{"formula": "ZnCu2Li6O6", "sg": "C2/m, no. 12", "xc": "the learned potential PET-MAD, at its own relaxed structure and not DFT's", "volume in a learned potential, at its own relaxed structure [Å³ per atom]": 9.85, "formation energy in a learned potential, at its own relaxed structures [eV per atom]": -1.593, "energy above rivals in a learned potential, at its own relaxed structures [meV per atom]": 57}
{"formula": "Sr2Be2MnN5", "sg": "P-421m", "xc": "the learned potential PET-OMATPES, at its own relaxed structure and not DFT's", "volume in a learned potential, at its own relaxed structure [Å³ per atom]": 13.95, "formation energy in a learned potential, at its own relaxed structures [eV per atom]": -0.656, "energy above rivals in a learned potential, at its own relaxed structures [meV per atom]": 306}